Computed values

compound; case; theory; remark; EB(C 1s) (adsorbate-free surface E_vac = 0, calibrated to one experimental line) [eV]
α-cristobalite SiO2(101) with 4.9 single silanols per nm²; "C atom (in C4H12N, which has no bond to the surface; bonded to 3 H and C; one of 2 alike) of reacted HNEt2 (turned into C4H12N (with H from the slab, with no bond to the surface)), coverage 0.61 per nm²"; r2SCAN ΔSCF on r2SCAN+rVV10 geometries; "its lab check passed, but had no case like this; other products may be lower"; 290.92